When Fe$_2$K$_3$NaO$_8$ (P$\bar{3}$m1, trigonal) is calculated with PBEsol+SOC, the maximum local spin moment is 1.243 Bohr magnetons and the magnitude of the largest atomic orbital magnetic moment is 0.025 Bohr magnetons.